We ran r²SCAN on a neutral silicon antisite on the nickel site (Si_Ni) (site 2 of 4) in Pt3Ni5Si8 (Cm, #8) (32-atom simulation cell, with respect to the elemental phases) (remark: doubtful: it includes the strain energy of another functional's geometry) and found that its formation energy is 2.52 eV.
When a neutral copper interstitial (Cu_i) in GeSi2O6 (C2, #5) (36-atom simulation cell, with respect to the elemental phases) is calculated with r2SCAN+rVV10 (remark: doubtful: it includes the strain energy of another functional's geometry), the formation energy is 3.37 eV.
When a neutral nitrogen-site vacancy (V_N) (site 3 of 6) in InGaN2 (P3m1, #156) (36-atom simulation cell, with respect to the elemental phases) is calculated with LDA (remark: doubtful: it includes the strain energy of another functional's geometry), the formation energy is 3.69 eV.
We ran PBE+D3(BJ) on a neutral Bi-on-Te antisite (site 2 of 9) in BiSbTe3 (Cm) (40-atom cell, from the pure elements) and found that its formation energy is 1.00 eV.
When a neutral H interstitial in In4As3Sb (Cm) (32-atom cell, from the pure elements) is calculated with r²SCAN (remark: doubtful), the formation energy is 1.41 eV.
When a neutral In vacancy (site 6 of 6) in In2PAs (Pmm2) (24-atom cell, from the pure elements) is calculated with PET-OMAD-S+D3(BJ) (machine-learned potential), the formation energy is 3.14 eV.
When a neutral silicon-site vacancy (V_Si) (4-fold site) in γ-Si3N4 (28-atom cell, Si-rich growth conditions) is calculated with PBE, the formation energy is 9.14 eV.
We ran LDA on a neutral silicon-site vacancy (V_Si) (site 1 of 8) in SiGe (P21, #4) (32-atom cell, Ge-rich growth conditions) (remark: doubtful: it includes the strain energy of another functional's geometry) and found that its formation energy is 3.52 eV.
We ran PBE on a neutral lithium interstitial (Li_i) in In2GaAlO6 (R3, #146) (40-atom simulation cell, with respect to the elemental phases) and found that its formation energy is 0.51 eV.
When a neutral oxygen-site vacancy (V_O) (next to 1 Mg and 3 Zn) in MgZnO2 (P3m1, #156) (36-atom simulation cell, with respect to the elemental phases) is calculated with PBE+D3(BJ) (remark: doubtful: it includes the strain energy of another functional's geometry), the formation energy is 4.08 eV.
When a neutral Ga vacancy in In2GaP3 (P3m1) (under +0.5% of biaxial strain in the (0001) plane ({111} on the underlying cubic axes), 24-atom cell, from the pure elements) is calculated with PBEsol (remark: doubtful), the formation energy is 4.01 eV.
We ran PBEsol on a neutral indium antisite on the copper site (In_Cu) (site 1 of 2) in Cu2InGaS4 (I-4, #82) (32-atom simulation cell, with respect to the elemental phases) (remark: doubtful: it includes the strain energy of another functional's geometry) and found that its formation energy is 1.81 eV.
When a neutral O vacancy (site 3 of 3) in TiSi3O8 (C2/m) (36-atom cell, from the pure elements) is calculated with PBE, the formation energy is 5.87 eV.
When a neutral nitrogen interstitial (N_i) in ThGa (Pnma, #62) (32-atom cell, Ga-rich growth conditions) is calculated with PBEsol, the formation energy is -2.29 eV.
We ran PBEsol on a neutral lanthanum-site vacancy (V_La) in La2FeAlO6 (R-3, #148) (40-atom simulation cell, with respect to the elemental phases) and found that its formation energy is 8.54 eV.
We ran PBE on neutral interstitial lanthanum (La_i) in LaAuAl3 (I4mm, #107) (25-atom simulation cell, with respect to the elemental phases) and found that its formation energy is 4.97 eV.